Calculated properties

Within MACE-MPA-0 (machine-learned potential), ZrFe3Co2 (space group Imm2) is found to have a G_Hill of 67.29 GPa, a VRH Young's modulus of 178.8 GPa, a highest Γ-point phonon frequency of the simulation cell of 304.5 1/cm, a ν_VRH of 0.328, a longitudinal acoustic velocity (polycrystalline average) of 5.791 km s⁻¹ and a polycrystalline transverse sound velocity of 2.927 km s⁻¹.

Ag₃InSr₂ (space group Cm) (at 1 GPa) was studied in PET-MAD-S 1.6 (machine-learned potential) (remark: without LO-TO splitting), where its maximum zone-center phonon frequency (no LO-TO splitting) equals 148 1/cm.

Ag₈ScTa (space group P4/m) was studied in OFR2, where its E_f equals 0.05 eV per atom.

Au₂BaSc (space group P4/mmm) was studied in r2SCAN meta-GGA, where its DOS within ~0.2 eV of E_F equals 0.856 states/eV per atom, its average band velocity magnitude at E_F equals 4.113 10⁵ m/s, its free-carrier plasma energy averaged over all directions equals 4.227 eV, its unscreened plasma energy in the basal plane equals 4.297 eV, its c-axis Drude plasma frequency equals 4.084 eV and its (ρλ)_avg over directions equals 11.76 10⁻¹⁶ Ω m².

AgIn₃Sb₂Te₂ (space group P-4m2) (+2% biaxial strain in the (001) plane) was studied in HSE06 hybrid DFT, where its theoretical electronic band gap equals 0.30 eV.

MgLa2N2 (space group I4/mmm) was studied in DFT (PBEsol), where its resistivity ρ at 300 K equals 51.8 μΩ-cm.

Within MS-PBEl, L12 FePd3 (space group Pm-3m) (at 7.5 GPa) is found to have a mean atomic volume of 13.7 A^3/atom.

Within DFT (PBEsol), Pd₇Ti (space group Fm-3m) (-1.5% biaxial strain in the (001) plane) (remark: without LO-TO splitting) is found to have a maximum zone-center phonon frequency (no LO-TO splitting) of 249 1/cm.

AgAu₃Li₄O₄ (space group C2/m) was studied in SevenNet-l3i5 (machine-learned potential) (remark: without LO-TO splitting), where its maximum zone-center phonon frequency (no LO-TO splitting) equals 484 1/cm.

Br₆Li₂Re (space group R-3) was studied in r2SCAN+rVV10 (remark: not the ground state), where its volumetric mass density equals 4.950 g cm⁻³, its nearest-neighbor distance averaged over all atoms equals 2.561 Å, its unit-cell edge length a equals 6.553 Å, its lattice parameter c equals 18.39 Å and its average bond length from Br to its 3 closest atoms equals 2.635 Å.

CsGaHg₂Se₄ (space group I222) was studied in PET-OMAD-S (machine-learned potential), where its E_f equals -0.57 eV per atom.

BiS₂Sb₃Te₄ (space group Pm) was studied in HSE06+D3(BJ), where its mean atomic volume equals 28.0 A^3/atom.